DFT results

Bi2O2Se [I4/mmm] (+4.5% shear strain between [001] and [110]) was studied in AM05, where its lowest optical phonon at the zone centre (negative if imaginary) equals 48.61 cm⁻¹. Within r²SCAN, AuCoP [F-43m] is found to have a lowest optical phonon at the zone centre (negative if imaginary) of 153.6 cm⁻¹. NaICl2 [C2/c] (+2% (001) biaxial strain, out-of-plane dimension fixed) was studied in GGA-PBEsol, where its lowest optical phonon at the zone centre (negative if imaginary) equals 26.85 cm⁻¹. LiAgS [F-43m] was studied in GGA-PBEsol, where its lowest optical phonon at the zone centre (negative if imaginary) equals 150.9 cm⁻¹. Within GGA-PBEsol, In2AlP2As [Cm] (pressure: 1 GPa) is found to have a lowest optical phonon at the zone centre (negative if imaginary) of 40.76 cm⁻¹. Pb2CGe [P63mc] was studied in LDA, where its lowest optical phonon at the zone centre (negative if imaginary) equals 27.57 cm⁻¹. ThCr2Si2-type SrCo2Si2 (-1% (001) biaxial strain) was studied in HSE, where its lowest optical phonon at the zone centre (negative if imaginary) equals 154.9 cm⁻¹. orthorhombic molybdenum monoboride (+3.6% (100) biaxial strain) was studied in GGA-PBEsol, where its lowest optical phonon at the zone centre (negative if imaginary) equals 183.9 cm⁻¹. Pb3Sn2SeTe4 [I4mm] (ε_[100] = +2.4%, uniaxial) was studied in PET-OMAD-S (machine-learned potential), where its lowest optical phonon at the zone centre (negative if imaginary) equals -35.96 cm⁻¹. Within r²SCAN, SrGa4O7 [C2/c] (uniaxially strained by +1.5% along [010], zero transverse strain) is found to have a lowest optical phonon at the zone centre (negative if imaginary) of 76.23 cm⁻¹, a mean electronic relative permittivity of 3.109 and a long-wavelength refractive index (mean over directions) of 1.763. Within r²SCAN, SrPtGe3 [I4mm] (pressure: 5 GPa) is found to have a lowest optical phonon at the zone centre (negative if imaginary) of 97.72 cm⁻¹. barium zincate [P3121] was studied in rigid-ion Morse (force field), where its lowest optical phonon at the zone centre (negative if imaginary) equals 87.50 cm⁻¹. YRhPtPd [Pmmm] was studied in HSE, where its lowest optical phonon at the zone centre (negative if imaginary) equals 112.0 cm⁻¹. Pt2CoAl [P4/mmm] was studied in HSE, where its lowest optical phonon at the zone centre (negative if imaginary) equals 95.95 cm⁻¹. RhCu8 [I4/mmm] was studied in GFN1-xTB (tight binding), where its lowest optical phonon at the zone centre (negative if imaginary) equals 86.58 cm⁻¹. Within GGA-PBEsol, NaKPdH2 [I4mm] is found to have a lowest optical phonon at the zone centre (negative if imaginary) of 86.35 cm⁻¹. Within GGA-PBEsol, Cs4IrO4 [C2/m] is found to have a lowest optical phonon at the zone centre (negative if imaginary) of 55.96 cm⁻¹. D022 VNi3 (ε_[001] = +0.8%, uniaxial) was studied in MEAM (force field), where its lowest optical phonon at the zone centre (negative if imaginary) equals 104.9 cm⁻¹. Within r²SCAN, CsKPF6 [P3m1] (remark: doubtful: it relaxed to a cell whose proportions differ from the given one's by over 8%) is found to have a lowest optical phonon at the zone centre (negative if imaginary) of -82.51 cm⁻¹. Within r²SCAN, Li3Cl2At [Imm2] (+2.4% biaxial strain in the (001) plane, other dimensions held) is found to have a lowest optical phonon at the zone centre (negative if imaginary) of 61.19 cm⁻¹, a mean electronic relative permittivity of 2.838 and a long-wavelength refractive index (mean over directions) of 1.685. Within HSE, LaSn2Sb [P4/mmm] is found to have a lowest optical phonon at the zone centre (negative if imaginary) of 49.15 cm⁻¹. Within SevenNet-l3i5 (machine-learned potential), InGaPAs [Pm] is found to have a lowest optical phonon at the zone centre (negative if imaginary) of 61.27 cm⁻¹. Within r²SCAN, RaMgPH [P3m1] (-0.5% (0001) biaxial strain) is found to have a lowest optical phonon at the zone centre (negative if imaginary) of 120.5 cm⁻¹, a mean electronic relative permittivity of 6.669, a long-wavelength refractive index (mean over directions) of 2.583 and a birefringence (extraordinary less ordinary index) of -0.063. LiZn2AlSe4 [I-4] was studied in PET-MAD-S 1.6 (machine-learned potential), where its lowest optical phonon at the zone centre (negative if imaginary) equals 77.85 cm⁻¹. Within PET-OMAD-S (machine-learned potential), Au2Al2SSe3 [C2] is found to have a lowest optical phonon at the zone centre (negative if imaginary) of 46.24 cm⁻¹. CaPdSn [P4/nmm] (constrained to the CaNiSn lattice) was studied in HISS, where its lowest optical phonon at the zone centre (negative if imaginary) equals 59.12 cm⁻¹. Sc2Zr2FeRuCo2 [I4mm] was studied in PET-OMat-S (machine-learned potential), where its lowest optical phonon at the zone centre (negative if imaginary) equals 116.7 cm⁻¹. Within r²SCAN, Ba2Bi2O2S3 [C2/m] (-0.75% (100) biaxial strain) is found to have a lowest optical phonon at the zone centre (negative if imaginary) of 45.03 cm⁻¹, a mean electronic relative permittivity of 6.837 and a long-wavelength refractive index (mean over directions) of 2.615. Within GGA-PBEsol, Cs3SeO4F [P-43m] is found to have a lowest optical phonon at the zone centre (negative if imaginary) of 18.06 cm⁻¹, a mean electronic relative permittivity of 2.559, a long-wavelength refractive index (mean over directions) of 1.600 and a birefringence (extraordinary less ordinary index) of 0.000. CaPt3P [I4mm] was studied in MACE-MPA-0 (machine-learned potential), where its lowest optical phonon at the zone centre (negative if imaginary) equals 75.53 cm⁻¹. Within MACE-MPA-0 (machine-learned potential), YNb2B6 [P6/mmm] is found to have a lowest optical phonon at the zone centre (negative if imaginary) of 175.4 cm⁻¹. Zr3Pt2LiZn3 [P-62m] was studied in PET-OMAD-S (machine-learned potential), where its lowest optical phonon at the zone centre (negative if imaginary) equals 102.4 cm⁻¹.